Computed values

## amorphous gallium-zinc oxide (1:1 Ga:Zn), O atom (of a hydroxyl; neighbours Zn at 2.04 Å (which has 4 O), Zn at 2.08 Å (4 O), Zn at 2.15 Å (4 O); H at 0.983 Å; 0.98 Å from the defect) at interstitial H (charge +1; as a hydroxyl; nearest metals Zn at 2.4 Å, Zn at 2.5 Å, Zn at 2.5 Å, Ga at 3.0 Å and Zn at 3.0 Å)
LAK with a full core hole on r2SCAN geometries results
remark: such values missed their lab check; a learned potential made the glass
oxygen K-edge absorption threshold shift ΔE relative to the same atom in the absence of the defect: 2.26 eV
centre-of-gravity shift of the O K-edge absorption spectrum with respect to the same atom in the defect-free cell: 0.64 eV

## amorphous InGaZnO4 with a low mass density of 4.75 g cm⁻³, O atom (neighbours Ga at 1.88 Å (which has 4 O), Ga at 1.91 Å (4 O), In at 2.29 Å (5 O); 2.28 Å from the defect) at an O vacancy (charge +2; the missing O was bonded to 2 In and 1 Ga; nearest metals In at 1.9 Å, In at 2.5 Å, Ga at 2.7 Å, Ga at 3.4 Å and In at 3.8 Å)
r2SCAN with half a core hole results
remark: such values missed their lab check; a learned potential made the glass
oxygen K-edge absorption threshold shift ΔE relative to the same atom in the absence of the defect: -0.82 eV
centre-of-gravity shift of the O K-edge absorption spectrum with respect to the same atom in the defect-free cell: -0.59 eV

## amorphous indium gallium zinc oxide with an atomic ratio of In:Ga:Zn = 2:3:1, O atom (neighbours Ga at 1.86 Å (which has 4 O), Ga at 1.91 Å (4 O), In at 2.10 Å (5 O); 1.48 Å from the defect) at an O vacancy (charge +2; the missing O was bonded to 1 In and 2 Ga; nearest metals Ga at 1.9 Å, In at 2.0 Å, Ga at 2.2 Å, In at 2.9 Å and Ga at 3.6 Å)
LAK with a full core hole on r2SCAN geometries results
remark: such values missed their lab check; a learned potential made the glass; includes a lasting rearrangement of the glass
oxygen K-edge absorption threshold shift ΔE relative to the same atom in the absence of the defect: 0.56 eV
centre-of-gravity shift of the O K-edge absorption spectrum with respect to the same atom in the defect-free cell: 0.25 eV

## amorphous indium-zinc oxide (5:1 In:Zn), O atom (neighbours In at 2.09 Å (which has 6 O), In at 2.11 Å (6 O), In at 2.19 Å (5 O); 3.45 Å from the defect) at an O vacancy (charge 0; the missing O was bonded to 4 In; nearest metals In at 2.1 Å, In at 2.2 Å, In at 2.6 Å, In at 2.7 Å and Zn at 3.3 Å)
r2SCAN with half a core hole results
remark: such values missed their lab check; a learned potential made the glass; the structure isn't a minimum in HSE06
oxygen K-edge absorption threshold shift ΔE relative to the same atom in the absence of the defect: -0.53 eV
centre-of-gravity shift of the O K-edge absorption spectrum with respect to the same atom in the defect-free cell: 0.35 eV

## amorphous In-Ga oxide (In:Ga = 1:2), O atom (neighbours Ga at 1.91 Å (which has 4 O), Ga at 1.92 Å (4 O), In at 2.26 Å (5 O); 1.64 Å from the defect) at an O vacancy (charge +2; the missing O was bonded to 3 Ga; nearest metals Ga at 1.9 Å, Ga at 2.1 Å, Ga at 2.4 Å, Ga at 3.1 Å and In at 3.3 Å)
r2SCAN with half a core hole results
remark: such values missed their lab check; a learned potential made the glass
oxygen K-edge absorption threshold shift ΔE relative to the same atom in the absence of the defect: 0.81 eV
centre-of-gravity shift of the O K-edge absorption spectrum with respect to the same atom in the defect-free cell: 0.05 eV

## amorphous indium gallium zinc oxide with an atomic ratio of In:Ga:Zn = 3:2:1, O atom (of a hydroxyl; neighbours Zn at 2.08 Å (which has 4 O), In at 2.15 Å (6 O), In at 2.32 Å (6 O); H at 0.999 Å; 1.0 Å from the defect) at interstitial H (charge +1; as a hydroxyl; nearest metals In at 2.5 Å, Zn at 2.5 Å, Zn at 2.8 Å, In at 2.9 Å and In at 3.0 Å)
r2SCAN with half a core hole results
remark: such values missed their lab check; a learned potential made the glass
oxygen K-edge absorption threshold shift ΔE relative to the same atom in the absence of the defect: 1.75 eV
centre-of-gravity shift of the O K-edge absorption spectrum with respect to the same atom in the defect-free cell: 1.46 eV

## amorphous In-Ga oxide (In:Ga = 1:5), O atom (neighbours Ga at 1.94 Å (which has 3 O), Ga at 1.94 Å (5 O), In at 2.12 Å (6 O); 3.54 Å from the defect) at an O vacancy (charge 0; the missing O was bonded to 3 Ga; nearest metals Ga at 1.9 Å, Ga at 2.2 Å, Ga at 2.4 Å, Ga at 2.6 Å and Ga at 3.9 Å)
r2SCAN with a full core hole results
remark: such values missed their lab check; a learned potential made the glass
oxygen K-edge absorption threshold shift ΔE relative to the same atom in the absence of the defect: -0.23 eV
centre-of-gravity shift of the O K-edge absorption spectrum with respect to the same atom in the defect-free cell: 0.07 eV